According to r2SCAN on r2SCAN+rVV10 geometries, a free-standing (100) film of 6 cation layers cut from polar orthorhombic (Pca21) ZrO2 (polar axis c, at -1.5% biaxial strain, bare) (remark: not checked against measurements) has an E_surf (mean of both faces, relative to the equally strained crystal) of 1.53 J/m2, an energy relative to the unstrained bulk monoclinic (P21/c) phase of 473.7 meV per cation, a parent-crystal energy at the film's strain, referenced to the bulk monoclinic P21/c phase at zero strain of 76.2 meV per cation and a magnitude of the vacuum-level step across the film of 0.00 eV.